Simulation summary

Q: What does r²SCAN give for the Li2Cd5O5(102) surface (C2/m)?
A: The work function is 3.5 eV.